DFT results

- Li2Ga2W3TeO16 in P2: DFT (r2SCAN) formation enthalpy -2.09 eV atom⁻¹
- Ag8InAl6TcF32 in P-1: DFT (r2SCAN) formation enthalpy -2.72 eV atom⁻¹
- monoclinic lithium copper gallium oxide (LiCuGa$_{2}$O$_{4}$) in Pc: hybrid DFT (HSE06) formation enthalpy -1.71 eV atom⁻¹
- triclinic Sc$_{31}$As$_{10}$S$_{30}$ in P$\bar{1}$: r2SCAN+rVV10 formation enthalpy -2.01 eV atom⁻¹
- trigonal rhodium germanide (Rh$_{3}$Ge$_{2}$) in P$\bar{3}$m1: DFT (r2SCAN) formation enthalpy -0.52 eV atom⁻¹
- tetragonal BiZnO$_{2}$Cl in P4mm: DFT (r2SCAN) formation enthalpy -1.47 eV atom⁻¹
- orthorhombic SiSe in Cmcm: HSE06+D3 formation enthalpy -0.33 eV atom⁻¹
- hexagonal sodium copper sulfide (NaCu$_{5}$S$_{3}$) in P6$_{3}$22: r2SCAN+rVV10 formation enthalpy -0.44 eV atom⁻¹
- orthorhombic perovskite NdInO$_{3}$: DFT (r2SCAN) formation enthalpy -2.77 eV atom⁻¹
- Pb2BeSi2O7 in P-421m: DFT (r2SCAN) formation enthalpy -2.44 eV atom⁻¹
- tetragonal potassium thallium fluoride (KTl$_{3}$F$_{4}$) in P4/nmm: r2SCAN+rVV10 formation enthalpy -2.13 eV atom⁻¹
- tetragonal Ba$_{3}$SiTeSe$_{4}$ in I4/mcm: DFT (r2SCAN) formation enthalpy -1.75 eV atom⁻¹
- monoclinic BeB$_{2}$O$_{4}$ in Cc: hybrid DFT (HSE06) formation enthalpy -2.60 eV atom⁻¹
- NaSr3SiS3 in Pban: DFT (r2SCAN) formation enthalpy -1.83 eV atom⁻¹
- TaFeB in P-62m: DFT (r2SCAN) formation enthalpy -0.56 eV atom⁻¹
- monoclinic Ra$_{2}$P$_{2}$S$_{6}$ in P2$_{1}$/c: r2SCAN+rVV10 formation enthalpy -1.37 eV atom⁻¹